Computed values

an adlayer of NO on Al-terminated D023-ZrAl3(110), 1.47 nm² cell by optB88-vdW//rev-vdW-DF2 (remark: not checked against measurements; at best metastable in rev-vdW-DF2) -> average E_ads at 0.7 adsorbates/nm², negative for exothermic adsorption -3.31 eV, average E_ads at 2.7 adsorbates/nm², negative for exothermic adsorption -3.16 eV